First-principles data

A 2D slab of Tl4HF3 was studied in HSE03 (remark: doubtful: it includes the strain energy of another functional's geometry), where its mixing enthalpy ΔH_mix with respect to TlF and TlH in the same 2D structure equals 2.251 meV atom⁻¹.